## surface reaction CCHCCHO(ads) + O(ads) → CCHCCO(ads) + OH(ads) on Ru(10$\bar{1}$1)
optB88-vdW//rev-vdW-DF2 results
remark: the same calculation in rev-vdW-DF2 missed its lab check
activation energy relative to the separately adsorbed reactants: 1.94 eV

## surface reaction BH$_{3}$(ads) + Cl(ads) → BH$_{2}$(ads) + HCl(ads) on Mo(321)
optB88-vdW//rev-vdW-DF2 results
remark: the same calculation in rev-vdW-DF2 missed its lab check; the barrier may be too low, as DFT didn't follow the whole path
activation energy relative to the separately adsorbed reactants: 2.86 eV

## cyclo[CCCHCHCHCH](ads) + O(ads) → cyclo[CCCCHCHCH](ads) + OH(ads) on Rh(211)
r²SCAN+rVV10//rev-vdW-DF2 results
remark: the same calculation in rev-vdW-DF2 missed its lab check; the slab's lower magnetic state isn't used
activation energy relative to the separately adsorbed reactants: 1.66 eV

## the reaction Ir(MeCp)(chd)* + O* → Ir(cyclo[CH2CHCHCHCHCH])(MeCp)* + OH* on Ir(111), chd: 1,3-cyclohexadiene
r²SCAN+rVV10//rev-vdW-DF2 results
remark: the same calculation in rev-vdW-DF2 missed its lab check
activation energy relative to the separately adsorbed reactants: 1.52 eV